Computed values

HgZnSeTe in P3m1 | WC (remark: doubtful) | elastic stiffness c44 11.00 GPa | isotropic Poisson ratio (VRH) 0.382 | polycrystalline longitudinal sound velocity 3.201 km/s | isotropic aggregate V_S 1.401 km/s | Debye temperature from elastic constants 153.3 K
Ag₃Hg in Pm3̄m | r²SCAN+rVV10 | elastic stiffness c44 39.90 GPa | isotropic Poisson ratio (VRH) 0.382 | polycrystalline longitudinal sound velocity 3.382 km/s | isotropic aggregate V_S 1.480 km/s | Debye temperature from elastic constants 189.7 K